Computed values

| formula | symmetry | method | result |
|---|---|---|---|
| zinc sulfate | I-4 | r2SCAN meta-GGA | NN S–O separation 1.48 Å; NN Zn–O separation 1.94 Å |
| AuCSc3 | P-6 | r2SCAN meta-GGA | DOS(EF) 0.90 per eV per atom |
| CaCuGe2O6 | C2/c | r2SCAN+U | NN Ge–O separation 1.71 Å; NN Cu–O separation 1.95 Å; NN Ca–O separation 2.33 Å |
| C14H10FN3O | P-1 | r2SCAN+SOC | valence-band spin splitting 0.00 meV; valence-band spin-splitting constant 0.00 eV Å; spin-splitting energy ΔE (CB) 0.00 meV; spin-splitting strength α in the conduction band 0.00 eV Å |